Relaxed structures from a DFT study of the reaction C8H17S* + H2 → OctSH + H* at a full inhibitor layer of 1-octanethiol (bound by OctSH → C8H17S* + ½ H2; 5.6 per nm²) on bare TiN(100)

They can include metastable forms and reference structures, such as a clean host or a free molecule. Learned potentials proposed many of the starting structures, and made any amorphous part.

A slab (C80H170N80S10Ti80), relaxed in r2SCAN+rVV10 with the first 80 atoms held:
420
Lattice="13.3585 0 0 0 13.3585 0 0 0 35" pbc="T T F"
N 0 0 6
N 6.679 0 6
Ti 4.676 0.668 6
Ti 11.355 0.668 6
N 2.672 1.336 6
N 9.351 1.336 6
Ti 0.668 2.004 6
Ti 7.347 2.004 6
N 5.343 2.672 6
N 12.023 2.672 6
Ti 3.34 3.34 6
Ti 10.019 3.34 6
N 1.336 4.008 6
N 8.015 4.008 6
Ti 6.011 4.676 6
Ti 12.691 4.676 6
N 4.008 5.343 6
N 10.687 5.343 6
Ti 2.004 6.011 6
Ti 8.683 6.011 6
N 0 6.679 6
N 6.679 6.679 6
Ti 4.676 7.347 6
Ti 11.355 7.347 6
N 2.672 8.015 6
N 9.351 8.015 6
Ti 0.668 8.683 6
Ti 7.347 8.683 6
N 5.343 9.351 6
N 12.023 9.351 6
Ti 3.34 10.019 6
Ti 10.019 10.019 6
N 1.336 10.687 6
N 8.015 10.687 6
Ti 6.011 11.355 6
Ti 12.691 11.355 6
N 4.008 12.023 6
N 10.687 12.023 6
Ti 2.004 12.691 6
Ti 8.683 12.691 6
Ti 0 0 8.112
Ti 6.679 0 8.112
N 4.676 0.668 8.112
N 11.355 0.668 8.112
Ti 2.672 1.336 8.112
Ti 9.351 1.336 8.112
N 0.668 2.004 8.112
N 7.347 2.004 8.112
Ti 5.343 2.672 8.112
Ti 12.023 2.672 8.112
N 3.34 3.34 8.112
N 10.019 3.34 8.112
Ti 1.336 4.008 8.112
Ti 8.015 4.008 8.112
N 6.011 4.676 8.112
N 12.691 4.676 8.112
Ti 4.008 5.343 8.112
Ti 10.687 5.343 8.112
N 2.004 6.011 8.112
N 8.683 6.011 8.112
Ti 0 6.679 8.112
Ti 6.679 6.679 8.112
N 4.676 7.347 8.112
N 11.355 7.347 8.112
Ti 2.672 8.015 8.112
Ti 9.351 8.015 8.112
N 0.668 8.683 8.112
N 7.347 8.683 8.112
Ti 5.343 9.351 8.112
Ti 12.023 9.351 8.112
N 3.34 10.019 8.112
N 10.019 10.019 8.112
Ti 1.336 10.687 8.112
Ti 8.015 10.687 8.112
N 6.011 11.355 8.112
N 12.691 11.355 8.112
Ti 4.008 12.023 8.112
Ti 10.687 12.023 8.112
N 2.004 12.691 8.112
N 8.683 12.691 8.112
Ti 4.662 0.662 10.235
Ti 11.366 0.674 10.223
Ti 0.655 1.999 10.235
Ti 7.358 2.01 10.223
Ti 3.351 3.346 10.223
Ti 10.005 3.333 10.236
Ti 5.997 4.669 10.235
Ti 12.703 4.681 10.223
Ti 1.99 6.004 10.235
Ti 8.694 6.017 10.223
Ti 11.342 7.341 10.235
Ti 4.686 7.353 10.223
Ti 0.678 8.689 10.223
Ti 7.333 8.678 10.235
Ti 3.325 10.013 10.235
Ti 10.03 10.026 10.223
Ti 12.677 11.349 10.236
Ti 6.023 11.361 10.223
Ti 2.015 12.696 10.223
Ti 8.669 12.684 10.235
N 6.673 0.009 10.268
N 2.665 1.345 10.269
N 9.354 1.326 10.266
N 5.346 2.662 10.266
N 12.016 2.681 10.269
N 1.339 3.998 10.266
N 8.008 4.017 10.268
N 10.691 5.334 10.266
N 4.001 5.353 10.268
N 6.683 6.67 10.266
N 13.352 6.688 10.269
N 2.675 8.006 10.266
N 9.344 8.024 10.269
N 12.026 9.342 10.266
N 5.337 9.36 10.269
N 1.329 10.696 10.269
N 8.018 10.677 10.266
N 4.011 12.013 10.266
N 10.68 12.032 10.269
N 0.003 13.349 10.266
N 4.609 0.632 12.294
N 11.414 0.697 12.258
N 0.601 1.969 12.293
N 7.406 2.033 12.257
N 9.952 3.305 12.292
N 3.399 3.369 12.257
N 5.946 4.641 12.292
N 12.75 4.705 12.257
N 1.937 5.977 12.293
N 8.742 6.041 12.258
N 11.288 7.312 12.293
N 4.735 7.377 12.257
N 7.281 8.648 12.292
N 0.727 8.712 12.257
N 3.273 9.984 12.293
N 10.078 10.048 12.258
N 12.624 11.32 12.292
N 6.07 11.383 12.257
N 2.063 12.72 12.256
N 8.617 12.656 12.292
Ti 6.669 0.025 12.37
Ti 9.364 1.315 12.374
Ti 2.661 1.36 12.372
Ti 5.356 2.65 12.374
Ti 12.013 2.697 12.372
Ti 1.349 3.987 12.374
Ti 8.005 4.032 12.371
Ti 10.699 5.324 12.374
Ti 3.998 5.37 12.371
Ti 6.694 6.658 12.375
Ti 13.349 6.704 12.371
Ti 2.684 7.994 12.374
Ti 9.341 8.041 12.372
Ti 12.036 9.33 12.374
Ti 5.332 9.376 12.371
Ti 1.326 10.712 12.372
Ti 8.027 10.666 12.373
Ti 4.022 12.003 12.375
Ti 10.676 12.047 12.371
Ti 0.012 13.339 12.375
S 10.236 0.154 14.512
S 6.229 1.49 14.513
S 2.221 2.826 14.513
S 11.571 4.162 14.513
S 7.565 5.496 14.513
S 3.558 6.834 14.513
S 12.908 8.169 14.513
S 8.9 9.506 14.512
S 4.893 10.841 14.512
S 0.885 12.177 14.512
H 4.274 0.225 15.163
H 0.266 1.563 15.165
H 9.617 2.897 15.165
H 5.61 4.232 15.163
H 1.603 5.569 15.163
H 10.953 6.905 15.164
H 6.945 8.24 15.163
H 2.937 9.577 15.164
H 12.29 10.912 15.164
H 8.282 12.248 15.163
C 4.961 0.904 15.68
C 0.953 2.242 15.681
C 10.304 3.577 15.681
C 6.297 4.912 15.68
C 2.29 6.249 15.68
C 11.64 7.585 15.68
C 7.632 8.92 15.679
C 3.625 10.257 15.68
C 12.977 11.592 15.68
C 8.969 12.927 15.68
H 8.391 0.445 15.983
H 4.382 1.78 15.983
H 0.376 3.119 15.984
H 9.726 4.453 15.984
H 5.719 5.787 15.984
H 1.712 7.125 15.983
H 11.062 8.461 15.983
H 7.053 9.796 15.983
H 3.047 11.133 15.983
H 12.398 12.468 15.983
H 2.118 0.662 16.546
H 11.469 1.996 16.547
H 7.461 3.33 16.546
H 3.453 4.668 16.546
H 12.804 6.004 16.546
H 8.796 7.34 16.545
H 4.788 8.676 16.546
H 0.783 10.012 16.547
H 10.133 11.347 16.546
H 6.125 12.682 16.545
C 5.603 0.226 16.879
C 1.596 1.564 16.88
C 10.947 2.899 16.881
C 6.939 4.233 16.88
C 2.932 5.571 16.88
C 12.282 6.907 16.88
C 8.274 8.242 16.879
C 4.267 9.578 16.88
C 0.261 10.915 16.88
C 9.611 12.249 16.88
H 6.365 0.894 17.299
H 2.358 2.233 17.3
H 11.708 3.568 17.3
H 7.701 4.901 17.3
H 3.695 6.239 17.299
H 13.044 7.576 17.299
H 9.036 8.911 17.299
H 5.029 10.247 17.299
H 1.023 11.584 17.3
H 10.373 12.918 17.3
H 13.2 0.517 17.574
H 9.192 1.851 17.573
H 5.184 3.185 17.572
H 1.177 4.524 17.573
H 10.527 5.86 17.573
H 6.519 7.193 17.571
H 2.512 8.531 17.573
H 11.865 9.868 17.573
H 7.856 11.201 17.572
H 3.848 12.537 17.572
C 0.593 1.211 17.972
C 9.943 2.545 17.972
C 5.935 3.879 17.971
C 1.929 5.218 17.971
C 11.279 6.554 17.971
C 7.271 7.888 17.97
C 3.264 9.225 17.971
C 12.616 10.562 17.971
C 8.607 11.896 17.971
C 4.599 13.232 17.97
H 4.051 0.776 18.263
H 0.043 2.114 18.264
H 9.394 3.448 18.264
H 5.386 4.781 18.264
H 1.38 6.121 18.264
H 10.73 7.457 18.264
H 6.721 8.79 18.263
H 2.715 10.128 18.264
H 12.066 11.465 18.264
H 8.058 12.798 18.263
H 11.14 1.025 18.918
H 7.131 2.358 18.917
H 3.125 3.698 18.917
H 12.476 5.034 18.917
H 8.468 6.367 18.915
H 4.46 7.704 18.917
H 0.453 9.042 18.918
H 9.804 10.375 18.916
H 5.795 11.711 18.916
H 1.79 13.05 18.918
C 1.25 0.602 19.203
C 10.6 1.936 19.203
C 6.592 3.269 19.202
C 2.586 4.609 19.203
C 11.936 5.945 19.203
C 7.927 7.278 19.201
C 3.921 8.615 19.202
C 13.272 9.953 19.203
C 9.264 11.286 19.202
C 5.256 12.622 19.202
H 2.014 1.296 19.58
H 11.363 2.63 19.581
H 7.355 3.963 19.58
H 3.349 5.303 19.58
H 12.7 6.639 19.58
H 8.691 7.972 19.579
H 4.685 9.309 19.579
H 0.678 10.647 19.58
H 10.027 11.98 19.58
H 6.02 13.315 19.579
H 4.848 2.252 19.95
H 6.185 6.259 19.948
H 7.521 10.267 19.949
H 8.857 0.918 19.95
H 0.842 3.593 19.951
H 10.193 4.927 19.951
H 2.177 7.599 19.951
H 11.529 8.936 19.951
H 3.513 11.605 19.95
H 12.866 12.943 19.952
C 0.271 0.282 20.323
C 9.62 1.615 20.323
C 5.611 2.949 20.322
C 1.606 4.29 20.323
C 10.956 5.625 20.323
C 6.947 6.957 20.321
C 2.941 8.296 20.323
C 12.293 9.633 20.323
C 8.284 10.965 20.321
C 4.277 12.302 20.322
H 13.089 1.195 20.602
H 9.08 2.528 20.602
H 5.072 3.862 20.601
H 1.066 5.203 20.602
H 10.417 6.538 20.602
H 6.407 7.869 20.6
H 2.402 9.209 20.602
H 11.753 10.547 20.602
H 7.743 11.877 20.6
H 3.738 13.215 20.601
H 10.808 0.101 21.286
H 6.798 1.434 21.286
H 2.793 2.775 21.287
H 12.144 4.11 21.286
H 8.136 5.442 21.284
H 4.128 6.781 21.287
H 0.121 8.118 21.287
H 9.472 9.451 21.285
H 5.463 10.786 21.286
H 1.458 12.126 21.288
C 10.28 1.022 21.56
C 6.271 2.356 21.559
C 2.266 3.697 21.56
C 11.616 5.032 21.56
C 7.608 6.364 21.558
C 3.601 7.703 21.56
C 12.953 9.04 21.561
C 8.944 10.372 21.558
C 4.936 11.708 21.559
C 0.93 13.048 21.561
H 1.703 0.381 21.924
H 11.052 1.713 21.924
H 7.045 3.046 21.922
H 3.039 4.388 21.923
H 12.389 5.723 21.923
H 8.38 7.055 21.922
H 4.375 8.393 21.922
H 0.367 9.731 21.923
H 9.716 11.063 21.922
H 5.71 12.399 21.922
H 8.52 0.049 22.309
H 4.51 1.387 22.311
H 0.505 2.728 22.312
H 9.856 4.06 22.31
H 5.848 5.391 22.308
H 1.84 6.734 22.312
H 11.192 8.071 22.312
H 7.184 9.399 22.308
H 3.175 10.74 22.311
H 12.529 12.078 22.312
C 9.297 0.727 22.684
C 5.289 2.064 22.685
C 1.283 3.405 22.686
C 10.634 4.738 22.685
C 6.625 6.069 22.683
C 2.619 7.411 22.686
C 11.971 8.748 22.687
C 7.961 10.077 22.683
C 3.954 11.416 22.685
C 13.306 12.755 22.686
H 12.79 0.323 22.96
H 8.78 1.652 22.959
H 4.774 2.99 22.96
H 0.767 4.331 22.96
H 10.117 5.663 22.959
H 6.107 6.995 22.957
H 2.104 8.337 22.96
H 11.455 9.674 22.961
H 7.443 11.002 22.958
H 3.439 12.343 22.96
H 6.436 0.514 23.686
H 2.432 1.857 23.688
H 11.783 3.19 23.686
H 7.775 4.522 23.684
H 3.767 5.862 23.687
H 13.118 7.199 23.687
H 9.112 8.53 23.684
H 5.101 9.867 23.686
H 1.096 11.207 23.689
H 10.448 12.539 23.685
C 9.944 0.121 23.922
C 5.935 1.457 23.922
C 1.93 2.799 23.924
C 11.28 4.132 23.923
C 7.271 5.463 23.921
C 3.265 6.804 23.924
C 12.617 8.141 23.924
C 8.607 9.471 23.921
C 4.6 10.809 23.923
C 0.594 12.149 23.925
H 10.692 0.796 24.346
H 6.686 2.13 24.345
H 2.68 3.473 24.346
H 12.029 4.806 24.346
H 8.02 6.138 24.344
H 4.016 7.478 24.346
H 0.009 8.814 24.346
H 9.355 10.146 24.345
H 5.351 11.483 24.345
H 1.344 12.823 24.347
H 5.194 1.255 24.699
H 1.189 2.597 24.7
H 10.539 3.929 24.699
H 6.53 5.259 24.696
H 2.524 6.603 24.7
H 11.876 7.939 24.701
H 7.866 9.266 24.696
H 3.859 10.608 24.7
H 13.211 11.947 24.701
H 9.202 13.275 24.698

A slab (C80H172N80S10Ti80), relaxed in r2SCAN+rVV10 with the first 80 atoms held:
422
Lattice="13.3585 0 0 0 13.3585 0 0 0 35" pbc="T T F"
N 0 0 6
N 6.679 0 6
Ti 4.676 0.668 6
Ti 11.355 0.668 6
N 2.672 1.336 6
N 9.351 1.336 6
Ti 0.668 2.004 6
Ti 7.347 2.004 6
N 5.343 2.672 6
N 12.023 2.672 6
Ti 3.34 3.34 6
Ti 10.019 3.34 6
N 1.336 4.008 6
N 8.015 4.008 6
Ti 6.011 4.676 6
Ti 12.691 4.676 6
N 4.008 5.343 6
N 10.687 5.343 6
Ti 2.004 6.011 6
Ti 8.683 6.011 6
N 0 6.679 6
N 6.679 6.679 6
Ti 4.676 7.347 6
Ti 11.355 7.347 6
N 2.672 8.015 6
N 9.351 8.015 6
Ti 0.668 8.683 6
Ti 7.347 8.683 6
N 5.343 9.351 6
N 12.023 9.351 6
Ti 3.34 10.019 6
Ti 10.019 10.019 6
N 1.336 10.687 6
N 8.015 10.687 6
Ti 6.011 11.355 6
Ti 12.691 11.355 6
N 4.008 12.023 6
N 10.687 12.023 6
Ti 2.004 12.691 6
Ti 8.683 12.691 6
Ti 0 0 8.112
Ti 6.679 0 8.112
N 4.676 0.668 8.112
N 11.355 0.668 8.112
Ti 2.672 1.336 8.112
Ti 9.351 1.336 8.112
N 0.668 2.004 8.112
N 7.347 2.004 8.112
Ti 5.343 2.672 8.112
Ti 12.023 2.672 8.112
N 3.34 3.34 8.112
N 10.019 3.34 8.112
Ti 1.336 4.008 8.112
Ti 8.015 4.008 8.112
N 6.011 4.676 8.112
N 12.691 4.676 8.112
Ti 4.008 5.343 8.112
Ti 10.687 5.343 8.112
N 2.004 6.011 8.112
N 8.683 6.011 8.112
Ti 0 6.679 8.112
Ti 6.679 6.679 8.112
N 4.676 7.347 8.112
N 11.355 7.347 8.112
Ti 2.672 8.015 8.112
Ti 9.351 8.015 8.112
N 0.668 8.683 8.112
N 7.347 8.683 8.112
Ti 5.343 9.351 8.112
Ti 12.023 9.351 8.112
N 3.34 10.019 8.112
N 10.019 10.019 8.112
Ti 1.336 10.687 8.112
Ti 8.015 10.687 8.112
N 6.011 11.355 8.112
N 12.691 11.355 8.112
Ti 4.008 12.023 8.112
Ti 10.687 12.023 8.112
N 2.004 12.691 8.112
N 8.683 12.691 8.112
Ti 4.665 0.661 10.234
Ti 11.368 0.672 10.229
Ti 0.654 2.004 10.237
Ti 7.359 2.01 10.221
Ti 10.008 3.333 10.237
Ti 3.344 3.352 10.215
Ti 5.993 4.668 10.238
Ti 12.706 4.683 10.227
Ti 1.989 6.008 10.234
Ti 8.694 6.015 10.222
Ti 11.341 7.341 10.235
Ti 4.683 7.352 10.219
Ti 0.679 8.691 10.223
Ti 7.332 8.675 10.234
Ti 3.327 10.014 10.231
Ti 10.032 10.025 10.223
Ti 6.022 11.358 10.217
Ti 12.678 11.352 10.239
Ti 2.01 12.691 10.221
Ti 8.669 12.684 10.234
N 6.673 0.008 10.266
N 2.666 1.345 10.267
N 9.355 1.326 10.266
N 5.345 2.662 10.263
N 12.017 2.682 10.273
N 1.337 4.004 10.266
N 8.008 4.016 10.269
N 10.691 5.334 10.266
N 4 5.353 10.276
N 6.681 6.668 10.265
N 13.352 6.69 10.271
N 2.674 8.008 10.264
N 9.344 8.023 10.267
N 12.026 9.343 10.268
N 5.337 9.359 10.269
N 1.329 10.695 10.266
N 8.019 10.675 10.264
N 4.011 12.014 10.264
N 10.681 12.032 10.269
N 0.005 13.352 10.278
N 3.388 3.354 12.243
N 4.733 7.371 12.244
N 6.069 11.38 12.246
N 2.066 12.719 12.248
N 4.611 0.632 12.289
N 11.415 0.697 12.271
Ti 2.657 1.367 12.324
N 0.627 1.984 12.318
N 7.404 2.03 12.254
N 9.949 3.301 12.288
N 5.938 4.636 12.293
N 12.751 4.709 12.266
N 1.945 5.989 12.301
N 8.741 6.038 12.256
N 11.286 7.312 12.292
N 7.276 8.645 12.289
N 0.728 8.714 12.258
N 3.278 9.987 12.295
N 10.078 10.048 12.257
N 12.625 11.324 12.301
N 8.608 12.649 12.278
Ti 6.663 0.024 12.367
Ti 9.359 1.315 12.371
Ti 5.355 2.651 12.373
Ti 12.021 2.698 12.37
Ti 1.348 4.007 12.408
Ti 8.001 4.03 12.37
Ti 10.697 5.323 12.376
Ti 3.986 5.369 12.379
Ti 6.688 6.657 12.372
Ti 13.349 6.709 12.375
Ti 2.686 8.006 12.383
Ti 9.34 8.036 12.371
Ti 12.033 9.334 12.376
Ti 5.332 9.377 12.372
Ti 1.33 10.706 12.371
Ti 8.028 10.662 12.369
Ti 4.022 12.005 12.375
Ti 10.677 12.048 12.373
Ti 0.021 13.335 12.394
S 10.16 0.105 14.508
S 6.224 1.509 14.505
S 11.533 4.164 14.514
S 7.552 5.497 14.503
S 3.596 6.992 14.528
S 12.899 8.173 14.514
S 8.898 9.477 14.503
S 4.928 10.893 14.513
S 0.952 12.117 14.512
S 2.301 3.199 14.594
H 12.424 1.074 14.923
H 13.173 1.094 14.877
H 9.566 2.889 15.119
H 6.935 8.217 15.146
H 8.21 12.174 15.131
H 4.254 0.277 15.187
H 5.574 4.262 15.155
H 10.933 6.92 15.154
H 12.334 10.909 15.197
H 2.982 9.693 15.29
H 1.61 5.93 15.383
C 4.949 0.963 15.685
H 0.195 2.761 15.696
C 10.251 3.556 15.656
C 6.273 4.933 15.667
C 11.634 7.579 15.679
C 7.628 8.889 15.665
C 3.692 10.387 15.75
C 13.036 11.585 15.697
C 8.893 12.851 15.656
C 2.368 6.593 15.811
H 8.311 0.362 15.97
H 4.383 1.854 15.965
C 1.186 3.056 16.029
H 9.671 4.427 15.97
H 5.71 5.821 15.963
H 11.07 8.456 16.005
H 7.057 9.767 15.972
H 3.136 11.288 16.02
H 12.481 12.482 15.985
H 1.866 7.53 16.067
H 1.082 4.062 16.444
H 11.388 1.947 16.511
H 7.389 3.328 16.55
H 12.785 5.967 16.5
H 8.766 7.287 16.528
H 10.063 11.264 16.505
H 1.967 1.137 16.608
H 0.825 10.012 16.599
H 6.066 12.73 16.594
H 4.807 8.813 16.69
H 3.4 4.975 16.769
C 9.545 12.166 16.847
C 5.594 0.311 16.899
C 10.877 2.853 16.85
C 6.906 4.256 16.872
C 12.275 6.867 16.86
C 8.267 8.202 16.862
C 0.303 10.922 16.914
C 3.03 5.972 17.033
C 4.359 9.772 16.971
C 1.733 2.101 17.077
H 6.399 0.963 17.263
H 11.645 3.502 17.285
H 7.698 4.904 17.266
H 3.911 6.568 17.304
H 13.044 7.516 17.294
H 9.048 8.856 17.27
H 5.181 10.421 17.294
H 1.062 11.593 17.335
H 10.313 12.832 17.259
H 9.098 1.822 17.509
H 2.681 2.498 17.462
H 10.505 5.826 17.525
H 5.118 3.301 17.621
H 6.494 7.204 17.587
H 11.875 9.915 17.585
H 7.786 11.133 17.558
H 3.809 12.758 17.704
H 2.567 8.931 17.824
H 13.228 1.367 17.856
C 9.865 2.486 17.928
C 11.269 6.494 17.943
C 8.551 11.819 17.947
C 4.616 0.063 18.041
C 5.91 3.969 17.989
H 1.189 5.346 17.975
C 7.27 7.88 17.969
C 12.642 10.584 17.996
C 3.394 9.58 18.135
C 0.761 1.883 18.232
C 2.104 5.885 18.242
H 8.015 12.727 18.246
H 4.135 1.008 18.314
H 9.336 3.391 18.252
H 5.41 4.902 18.273
H 10.737 7.395 18.268
H 6.751 8.799 18.263
H 12.117 11.498 18.3
H 2.938 10.545 18.389
H 1.779 6.893 18.528
H 0.412 2.853 18.611
H 11.013 0.899 18.824
H 12.43 4.914 18.836
H 7.037 2.404 18.949
H 8.421 6.325 18.917
H 0.441 9.02 18.914
H 9.727 10.277 18.888
H 1.776 0.143 18.988
H 5.737 11.862 19.018
C 10.514 1.825 19.137
H 3.105 4.206 19.133
H 4.469 8.006 19.132
C 6.569 3.358 19.218
C 11.92 5.834 19.152
C 7.929 7.264 19.196
C 13.279 9.937 19.219
C 9.214 11.204 19.172
C 5.291 12.831 19.272
C 1.366 1.083 19.378
C 2.751 5.199 19.437
C 4.059 8.994 19.373
H 11.31 2.478 19.516
H 7.39 4.013 19.542
H 12.706 6.493 19.54
H 8.731 7.931 19.541
H 10 11.883 19.528
H 6.129 0.12 19.563
H 4.921 9.617 19.648
H 0.698 10.604 19.615
H 3.648 5.758 19.738
H 2.221 1.637 19.789
H 8.742 0.859 19.895
H 10.153 4.846 19.89
H 11.503 8.95 19.931
H 6.153 6.355 20.008
H 7.449 10.254 19.96
H 12.895 0.204 20.082
H 4.784 2.505 20.069
H 3.508 12.032 20.17
C 9.538 1.521 20.265
H 0.93 4.487 20.323
C 10.941 5.509 20.272
C 6.965 7.014 20.347
H 2.25 8.279 20.291
C 12.289 9.609 20.327
C 8.244 10.926 20.312
C 5.616 3.149 20.386
C 0.378 0.774 20.495
C 4.356 12.665 20.461
H 9.039 2.45 20.564
C 1.819 5.05 20.631
H 10.433 6.43 20.582
H 6.486 7.959 20.626
C 3.126 8.875 20.571
H 11.779 10.529 20.64
H 7.744 11.86 20.591
H 3.925 0.281 20.721
H 5.164 4.109 20.658
H 2.739 9.868 20.832
H 13.309 1.713 20.873
H 1.455 6.04 20.939
H 12.086 3.929 21.183
H 0.052 8.012 21.235
H 10.664 13.299 21.197
H 6.711 1.566 21.35
H 8.081 5.442 21.307
H 9.381 9.371 21.275
H 1.432 12.425 21.273
H 5.428 11.077 21.44
C 10.194 0.889 21.485
H 2.831 3.368 21.505
C 11.597 4.865 21.486
H 4.152 7.249 21.531
C 12.93 8.951 21.541
C 8.904 10.322 21.543
C 6.283 2.541 21.612
C 7.626 6.403 21.575
C 5.029 12.068 21.69
C 0.988 13.355 21.653
H 11.011 1.534 21.83
C 2.46 4.351 21.822
C 3.782 8.247 21.794
H 7.133 3.17 21.908
H 12.4 5.517 21.851
H 8.456 7.048 21.895
H 0.379 9.592 21.917
H 9.717 10.98 21.876
H 5.899 12.681 21.96
H 1.82 0.572 22.081
H 3.343 4.916 22.146
H 4.669 8.831 22.073
H 9.814 3.938 22.246
H 8.403 0.009 22.279
H 11.137 8.032 22.282
H 7.107 9.468 22.349
H 12.518 12.448 22.311
H 5.822 5.59 22.405
H 4.475 1.784 22.482
C 9.224 0.646 22.633
C 10.621 4.581 22.62
H 3.213 11.378 22.597
H 0.623 3.626 22.654
C 6.667 6.205 22.74
H 1.953 7.582 22.694
C 11.944 8.668 22.666
C 7.935 10.098 22.697
C 13.344 13.02 22.748
C 5.34 2.38 22.796
H 8.762 1.598 22.917
H 10.141 5.519 22.92
C 4.1 11.95 22.891
C 1.509 4.171 22.997
H 6.239 7.173 23.022
C 2.849 8.135 22.993
H 11.468 9.607 22.967
H 7.485 11.057 22.975
H 12.899 0.591 23.123
H 4.941 3.362 23.072
H 3.735 12.947 23.163
H 1.15 5.155 23.324
H 2.503 9.136 23.276
H 11.746 2.983 23.568
H 13.034 7.048 23.614
H 0.991 11.281 23.571
H 10.333 12.412 23.61
H 7.736 4.585 23.713
H 9.021 8.496 23.68
H 6.383 0.746 23.771
C 11.269 3.932 23.834
C 9.868 0.012 23.858
H 2.461 2.435 23.885
H 3.815 6.442 23.945
C 12.58 8.006 23.88
C 8.575 9.463 23.923
H 5.104 10.291 23.864
C 0.582 12.237 23.91
C 5.987 1.735 24.013
C 7.31 5.56 23.96
C 4.745 11.295 24.104
C 2.127 3.435 24.178
C 3.484 7.454 24.197
H 10.649 0.656 24.27
H 12.042 4.577 24.26
H 0.008 8.635 24.304
H 9.368 10.098 24.327
H 6.819 2.339 24.384
H 8.12 6.182 24.352
H 1.395 12.792 24.385
H 5.601 11.874 24.459
H 10.535 3.726 24.616
H 2.996 3.97 24.568
H 4.359 8.006 24.55
H 9.133 13.19 24.646
H 11.842 7.817 24.664
H 7.842 9.303 24.717
H 13.189 12.024 24.673
H 5.272 1.617 24.83
H 6.585 5.414 24.763
H 4.037 11.206 24.931
H 1.411 3.321 24.994
H 2.781 7.377 25.028
